| Compound | Space group | System | Functional | Remark | Result | measured |
|---|---|---|---|---|---|---|
| Ru2NiCuAl2 | P4mm | - | DFT-PBEsol | - | electronic DOS in a window of about ±0.4 eV centered on the Fermi energy 0.912 states/eV per atom | - |
| La2SnSe5 (100) | Pbam | 8.1 Å thin film | HISS+SOC | - | theoretical E_gap 1.23 eV | bulk La2SnSe5 (phase not stated): optical gap = 1.65 eV |
| CoPt2Cu4 (010) | Immm | 3.6 Å thin film | DFT-PBEsol | - | electronic DOS in a window of about ±0.2 eV centered on the Fermi energy 0.994 states/eV per atom; spin polarization near the Fermi level -57.28 %; largest on-site spin moment 1.998 μ_B | - |
| Fr3Bi (110) | Fm-3m | 13.3 Å thin film | DFT-PBEsol | - | work function Φ 2.14 eV | - |
| Mo5RuIrAl | Pmm2 | neutral Mo_{Ru} center, periodic cell with 32 atoms | DFT-r2SCAN | - | mean radial displacement of the defect's first coordination shell (positive outward) 0.008 Å; maximum host-atom displacement 0.033 Å | - |
| ordered GaP0.75Sb0.25 | Cm | - | HISS+SOC | - | theoretical E_gap 1.31 eV | - |
| Cs2CdPbO4 | P2/m | - | DFT-r2SCAN | - | effective mass of electrons 0.36 m_0 | - |
| C15 YCo2 | - | Lu_{Y} center, substituted fraction x = 1/8 | DFT-r2SCAN | - | a-axis lattice constant 7.158 Å; ⟨d⟩ from the doped site to its 16 NNs 2.980 Å; per-atom volume change ΔV/V0 -0.663 % | - |
| HfPd4Zn5 | P4/mmm | - | WC | doubtful: it includes the strain energy of another functional's geometry | E_form -0.49 eV atom⁻¹ | - |
| Cu7Zn2Ga2 (010) | Imm2 | 10.8 Å thin film | DFT-HSE06 | - | electronic DOS in a window of about ±0.2 eV centered on the Fermi energy 0.232 states/eV per atom | - |
| Ag7Cu2 | P-3m1 | Pt_{Ag} center (site 2 of 4), substituted fraction x = 1/28 | DFT-r2SCAN | - | ΔE_sub -0.47 eV | - |
| ordered Si3.5Ge1.5C2 | P1 | neutral V_{Si} center (site 2 of 7), periodic cell with 28 atoms | DFT-PBEsol | - | electronic DOS in a window of about ±0.4 eV centered on the Fermi energy 0.179 states/eV per atom | - |
| Rh2Co | - | (0001)-oriented film, slab thickness ca. 13 Å, Miller indices {111} in the underlying cubic lattice, Ag substitution at the outermost Rh positions | DFT-r2SCAN | doubtful | net magnetic moment μ 0.88 μB/atom | - |
| ordered Zr0.5Ti0.5PtSi | P-4m2 | neutral Pt_{Ti} center, pure-element reservoirs, 48-atom supercell | DFT-PBEsol | - | E_f 4.13 eV | - |
| Zr3Pt2AuAl3 | P31m | - | DFT-r2SCAN | - | electronic DOS in a window of about ±0.4 eV centered on the Fermi energy 0.483 states/eV per atom | - |
| ordered PbSnS1.5Te0.5 | P-1 | - | HISS | doubtful | hole effective mass (harmonic mean over directions) 0.100 m_0 | - |